{"formula": "reduced-density amorphous InGaZnO4 (ρ = 4.75 g cm⁻³)", "case": "O atom (bonded to 2 In and 2 Zn at 1.99 to 2.18 Å), pristine, quenched model 7", "xc": "r²SCAN with semicore states", "remark": "such values missed their lab check; a learned potential made the glass", "quadrupole coupling C_Q of ¹⁷O [MHz]": 2.63}